Calculated properties

According to r²SCAN, SnPtMg2 (P63/mmc) has an elastic stiffness constant C11 of 175 GPa, an elastic stiffness constant C12 of 118 GPa, an elastic stiffness constant C13 of 25.5 GPa, an elastic stiffness constant C33 of 172 GPa and an elastic stiffness constant C44 of 39.5 GPa.

According to r²SCAN, Zn4Cu2Ba3 (P-6m2) has a perceptual lightness L* of 84, an a* (CIELAB colour) of 0.00, a CIE 1976 b* coordinate of 8 and a chroma (C*ab) of 8.

At the r²SCAN level, Zn5MgCa6 (Cmmm) shows a product of resistivity and electron mean free path along the least favourable axis of 14.5 ×10⁻¹⁶ Ω m².

According to r²SCAN, Pd5CrMg2 (Pbam) has a total magnetic moment per atom of 0.00 Bohr magnetons per atom.

According to r²SCAN, InNiLa3 (C2/m) has a perceptual lightness L* of 81, an a* (CIELAB colour) of 0.00, a CIE 1976 b* coordinate of 3 and a chroma (C*ab) of 3.

At the r2SCAN+rVV10 level, AgCa2Sb (P4/mmm) shows a total DOS at the Fermi energy calculated with SOC of 0.28 per eV per atom.

According to r2SCAN+U+rVV10, CrSbI6 (C2) has a Cr atomic magnetic moment μ(Cr) of 3.18 μ_B.

According to r²SCAN, Ga2Au8Cu (C2/m) has a first-neighbor distance r(Au–Ga) of 2.54 angstrom, a first-neighbor distance r(Cu–Au) of 2.60 angstrom and a first-neighbor distance r(Cu–Ga) of 2.60 angstrom.

According to HSE, Mo3Y2O12 (P-421m) has a computed minimum direct energy gap of 5.04 eV and a computed band gap in the presence of spin-orbit coupling of 5.02 eV. Measurements on Mo3Y2O12 (phase not stated) find an optical gap of 4.1 eV (undoped, sol-gel sample, absorbs water, optical absorption).

At the r²SCAN level, Cm2O2Se (P-3m1) shows an E_above_hull of 0.0 meV atom⁻¹, an energy of cohesion of 6.34 eV atom⁻¹, a mass density of 10.68 g cm⁻³, a M_tot of 0.00 μB per formula unit and a DFT+SOC formation energy of -3.164 eV atom⁻¹.

According to r²SCAN, YAg2KF6 (R3) has a non-SOC r2SCAN band gap of 2.74 eV.

At the r2SCAN+U+rVV10 level, WRb2Br4Cl2 (C2/m) shows a magnitude of e²qQ/h at the Cl site of 22.0 MHz and a highest-frequency Cl NQR line of 11.4 MHz.

At the r2SCAN+U level, MgFeO3 (Pnma) shows a product of resistivity and electron mean free path along the least favourable axis of 43.2 ×10⁻¹⁶ Ω m² and a spin polarization of the current of 100 %.

According to r²SCAN, Au2PdBa6 (Pnnm) has a ⟨V_Bader⟩(Ba) of 46.2 Å3, a ⟨V_Bader⟩(Pd) of 46.7 Å3 and a ⟨V_Bader⟩(Au) of 54.3 Å3.

According to r²SCAN, brannerite V2CdO6 has a bulk modulus B of 84 GPa.

According to r2SCAN+rVV10, VSrRbSe4 (P21/m) has an energy separation between the two highest valence bands of 0.08 eV.